PET-OMat-S+D3(BJ) (machine-learned potential) predicts that BiCoTi in F-43m has a lowest optical phonon at the zone centre (negative if imaginary) of 214.6 cm⁻¹, a mean lattice thermal conductivity at 300 K of 31.94 W/(m K) and a mean lattice thermal conductivity at 300 K with a single isotope of each element of 32.69 W/(m K).
DFT-PBEsol predicts that pyrite-type FeTe2 (remark: doubtful) has a density of states within about 0.4 eV of the Fermi level of 0.320 states/eV per atom.